r2SCAN+rVV10//rev-vdW-DF2 gives the dissociation of adsorbed CH₃N into adsorbed CH₂N and H on Ir(111) (remark: the same calculation in rev-vdW-DF2 missed its lab check) an activation barrier from the adsorbed reactant of 0.92 eV.
HSE06 on r2SCAN geometries gives an O atom (bonded to 2 In and 1 Ga at 1.84 to 2.15 Å) in amorphous InGaZnO4 (cooled at 3 K/ps) (defect-free, quenched sample 3) (remark: such values missed their lab check; a learned potential made the glass) a quadrupole coupling C_Q of ¹⁷O of 5.41 MHz.
rev-vdW-DF2 predicts that PtCl(CO)2 adsorbed on Si-terminated PtSi(011) (axes b < a < c) (remark: a bond is so stretched that an adsorbate may be little more than its pieces; some starts fell apart, so it may be short-lived) has a net Bader charge on the adsorbate of -1.75 e, a work function change on adsorption (one adsorbate per 1.58 nm²) of 0.30 eV and a highest harmonic wavenumber of the adsorbate of 1767 cm-1.
HSE06-D3(BJ)//r2SCAN+rVV10 gives the reaction [C4H12NSi]* + Hf(NMe2)4 → NMe2* + [C4H12NSi]Hf(NMe2)3* (Hf(NMe2)4 = tetrakis(dimethylamido)hafnium) at a full inhibitor layer of (dimethylamino)trimethylsilane (bound by SiMe3(NMe2) → SiC4H12N* + CH3*; 0.9 per nm²) on bare amorphous Al2O3 (1.11 nm² cell) (remark: not checked against measurements; a higher saddle may lie on the way; an unconfirmed saddle; one patch of a glass that a learned potential made) a transition-state energy (relative to the separated reactants) of -0.08 eV and an activation barrier (from the adsorbed state) of 1.22 eV.
ωB97M-V//ωB97X-D3(BJ) predicts that gaseous Zr(OH)⁻ (anion of: hydroxozirconium) has a ground-state spin multiplicity of 3.
r2SCAN+rVV10 predicts that the reaction MeOH → OMe* + H* (dissociative adsorption) on bare β-Si3N4(0001) (periodic cell with a 1.50 nm² cross section) has a zero-point correction to the adsorption energy before reaction of 0.09 eV and a zero-point correction to the reaction energy (from the separated reactants to the product) of 0.09 eV.
optB88-vdW//rev-vdW-DF2 predicts that AlH₃ (aluminum hydride) (R3̄c, no. 167) (remark: not checked against measurements) has a formation energy of -0.12 eV/atom. Measurements on AlH3 (R-3c) find a formation enthalpy of -2.73 kcal/mol (hexagonal, 298.15 K, decomposition calorimetry).
LAK on r2SCAN geometries gives an O atom (bonded to 1 In and 3 Zn at 1.91 to 2.35 Å) in a-InGaZnO (In:Ga:Zn = 5:1:3) (quenched structure 2, no defects) (remark: such values missed their lab check; a learned potential made the glass) a quadrupole coupling C_Q of ¹⁷O of -1.43 MHz.
r2SCAN + harmonic transition-state theory predicts that a Si dangling bond back-bonded to three O atoms near the Si(001)/SiO₂ interface, model 2 (2.6 Å into the amorphous SiO2 from interface 1, total charge +1, reaction: Si-H + H on an anion → bare Si + H2) (remark: one path at one site in one model; only H's modes are counted; no tunnelling; the same calculation in HSE06 missed its lab check) has a kinetic isotope effect on the reverse rate, hydrogen over deuterium (at 125 °C) of 1.9 and a kinetic isotope effect on the reverse rate, hydrogen over deuterium (at 400 °C) of 1.8.
r2SCAN+rVV10 gives O-deficient, Ga-doped monoclinic ZrO₂ (P21/c), 12.5% of cation sites holding Ga and 3.12% of O sites empty for charge neutrality (on a (001) polar-phase template at 0% epitaxial strain, in its own energetically favored orientation, one Zr₂₈Ga₄O₆₂ quasirandom configuration) a volume per cation site of 34.28 Å³ and a mean in-plane stress (positive if tensile) of 1.2 GPa.
r2SCAN+rVV10 predicts that a top La atom (originally bonded to 8 Cl) carrying 3 hfac (the surface has 3 Cl fewer) on LaCl₃ (101̄0) (lateral cell area of 1.96 nm²) (remark: a state may be metastable) has a Bader charge of the La atom of 2.26 e, a total Bader charge of the ligands of -2.36 e, an outward displacement of the La atom of 0.58 Å, a length of the La atom's shortest bond to the surface of 2.91 Å and a number of the La atom's remaining bonds to the surface of 5.
HISS predicts that H at an interstitial site in amorphous In-Ga oxide (In:Ga = 1:2 at. ratio) (site average) (remark: a learned potential made the glass; not checked against measurements; some of its traps are shallow in r2SCAN, and may ionise in a larger cell) has an energy as a hydroxyl beside two trapped electrons less that as a hydride (charge -1) of -0.21 eV.